Computed values

Crystal	Space group	Case	Functional	Result
thortveitite-type Sc2Ge2O7	C2/m	under biaxial strain of +1.5% in the (100) plane, other dimensions fixed	HSE06 hybrid DFT	calculated direct band gap 6.189 eV; ΔE vs. the undeformed cell 5.820 meV/atom; average in-plane stress (tensile positive) 4.873 GPa
Be1 Cd3 S3 Te1	R3m	-	LC-ωPBE	calculated direct band gap 6.833 eV; arithmetic mean of the Voigt and Reuss shear moduli 25.72 GPa; E_VRH 68.64 GPa; elastic stiffness constant C11 105.0 GPa; elastic stiffness constant C12 48.05 GPa; elastic stiffness constant C13 48.83 GPa